First-principles data

According to DFT-PBEsol, monoclinic Nb3Ni4Si4W (space group #6) (lattice parameters set to Nb3WPd4Si4 values) has an average nearest-neighbour interatomic distance of 2.478 Å and an average of the 4 shortest interatomic distances from the Ni site of 2.392 Å.
At the DFT-PBEsol level, tetragonal ordered Ge0.5Si0.5O2 (space group #82) (under biaxial strain of -1% in the (001) plane) (remark: doubtful) shows an average nearest-neighbour interatomic distance of 1.661 Å.
According to DFT-PBE, orthorhombic Si4TaTi (space group #22) ((001) biaxial strain, ε_∥ = -4.5%, ε_⊥ = 0) has an average nearest-neighbour interatomic distance of 2.516 Å, a shortest center-to-vertex distance in the Ta coordination polyhedron of 2.560 Å and a longest Ta bond length in the first coordination shell of 2.691 Å.
At the DFT-r2SCAN level, Hf2CN (space group Pm) (+1.2% shear strain between [001] and [100]) shows an average nearest-neighbour interatomic distance of 2.259 Å, a shortest center-to-vertex distance in the C coordination polyhedron of 2.241 Å and a longest C bond length in the first coordination shell of 2.329 Å.
At the DFT-PBEsol level, orthorhombic Cd2MgTe5Zn2 (space group #44) ((001) biaxial strain, ε_∥ = +2%, ε_⊥ = 0) shows an average nearest-neighbour interatomic distance of 2.742 Å, a shortest center-to-vertex distance in the Mg coordination polyhedron of 2.807 Å and a longest Mg bond length in the first coordination shell of 2.816 Å.
At the DFT-PBE level, orthorhombic Ge2MoSi2W (space group #38) ((001) biaxial strain, ε_∥ = +1%, ε_⊥ = 0) shows an average nearest-neighbour interatomic distance of 2.652 Å, a shortest center-to-vertex distance in the Mo coordination polyhedron of 2.671 Å and a longest Mo bond length in the first coordination shell of 2.749 Å.
At the DFT-PBE level, Ba2ZrTiO6 (space group P4/mmm) (+3% shear strain between [001] and [110]) shows an average nearest-neighbour interatomic distance of 2.200 Å, a shortest center-to-vertex distance in the O coordination polyhedron of 1.998 Å and a longest O bond length in the first coordination shell of 2.125 Å.
According to DFT-PBEsol, cubic CuZn (space group #221) (lattice parameters set to AuZn values) has an average nearest-neighbour interatomic distance of 2.710 Å and an average of the 8 shortest interatomic distances from the Cu site of 2.710 Å.
According to DFT-PBE, orthorhombic F3S5Zn4 (space group #44) (lattice parameters set to Ni4S5F3 values) has an average nearest-neighbour interatomic distance of 2.060 Å and a first-shell ⟨d⟩ at the Zn site of 2.185 Å.
According to DFT-PBE, GeSi3O8 (space group C2) (-2.25% biaxial strain in the (001) plane, other dimensions held) has an average nearest-neighbour interatomic distance of 1.639 Å, a shortest center-to-vertex distance in the Ge coordination polyhedron of 1.754 Å and a longest Ge bond length in the first coordination shell of 1.755 Å.
According to DFT-PBE, 21R-SiC (space group R3m) (+1.6% biaxial strain in the (0001) plane, other dimensions held) has an average nearest-neighbour interatomic distance of 1.906 Å, a shortest center-to-vertex distance in the Si coordination polyhedron of 1.904 Å and a longest Si bond length in the first coordination shell of 1.921 Å.
At the DFT-r2SCAN level, cubic boron phosphide (space group #216) (lattice parameters set to BAs values) shows an average nearest-neighbour interatomic distance of 2.071 Å and an average of the 4 shortest interatomic distances from the P site of 2.071 Å.
According to DFT-PBE, trigonal ordered Cd0.5Zn0.5S (space group #156) (under uniaxial strain of +1.5% in the [1-100] direction, other dimensions fixed) has an average nearest-neighbour interatomic distance of 2.421 Å, a shortest center-to-vertex distance in the S coordination polyhedron of 2.359 Å and a longest S bond length in the first coordination shell of 2.568 Å.
According to DFT-PBE, BaBi2 (space group P6/mmm) (on the lattice of BaSb2) has an average nearest-neighbour interatomic distance of 3.270 Å and an average of the 3 shortest interatomic distances from the Bi site of 2.999 Å.
At the DFT (LDA) level, monoclinic lanthanum yttrium oxide (space group #8) ((001) biaxial strain, ε_∥ = +2%, ε_⊥ = 0) shows an average nearest-neighbour interatomic distance of 2.280 Å, a shortest center-to-vertex distance in the O coordination polyhedron of 2.210 Å and a longest O bond length in the first coordination shell of 2.616 Å.
At the DFT-PBEsol level, a 2D form of BiSbTe3 (in-plane strain: +0.5%, biaxial) shows an average nearest-neighbour interatomic distance of 3.017 Å, a thickness t measured between outermost atomic centres of 7.405 Å, a shortest center-to-vertex distance in the Bi coordination polyhedron of 3.061 Å and a longest Bi bond length in the first coordination shell of 3.204 Å.
According to DFT-PBEsol, LaPd2 (space group P6/mmm) (+2% biaxial strain in the (0001) plane, other dimensions held) has an average nearest-neighbour interatomic distance of 2.839 Å, a shortest center-to-vertex distance in the La coordination polyhedron of 3.236 Å and a longest La bond length in the first coordination shell of 3.236 Å.
At the DFT-PBEsol level, a 2D form of tungsten diselenide shows an average nearest-neighbour interatomic distance of 2.525 Å, a thickness t measured between outermost atomic centres of 3.351 Å, a cell parameter a of 3.273 Å and an average of the 3 shortest interatomic distances from the Se site of 2.525 Å.
According to DFT-PBE, Sn3SiGe4 (space group P3m1) (+1.5% biaxial strain in the (0001) plane, other dimensions held) has an average nearest-neighbour interatomic distance of 2.609 Å, a shortest center-to-vertex distance in the Sn coordination polyhedron of 2.630 Å and a longest Sn bond length in the first coordination shell of 2.726 Å.
According to DFT (LDA), a sheet of InB2N3 (+3% uniaxial strain in its plane, at right angles to a shortest lattice vector) has an average nearest-neighbour interatomic distance of 1.559 Å, a thickness t measured between outermost atomic centres of 0.000 Å, a shortest center-to-vertex distance in the In coordination polyhedron of 2.017 Å, a longest In bond length in the first coordination shell of 2.022 Å and a lateral strain ε_lat (in-plane) of -1.213 %.
At the DFT-PBE level, BaSrInTaO6 (space group F-43m) (on the lattice of BaSrDyTaO6) shows an average nearest-neighbour interatomic distance of 2.239 Å and an average of the 6 shortest interatomic distances from the In site of 2.221 Å.
At the rev-vdW-DF2 level, hexagonal ReTe4W (space group #187) (lattice parameters set to TiReTe4 values) shows an average nearest-neighbour interatomic distance of 2.731 Å and an average of the 6 shortest interatomic distances from the W site of 2.761 Å.
At the DFT-PBEsol level, a 2D form of ClFe2P (remark: doubtful) shows an average nearest-neighbour interatomic distance of 2.295 Å and a shortest center-to-vertex distance in the Fe coordination polyhedron of 2.265 Å.
According to DFT-PBE, Mg2Cd2HgSe5 (space group P3m1) (+3% biaxial strain in the (11-20) plane, other dimensions held) has an average nearest-neighbour interatomic distance of 2.694 Å, a shortest center-to-vertex distance in the Se coordination polyhedron of 2.656 Å and a longest Se bond length in the first coordination shell of 2.775 Å.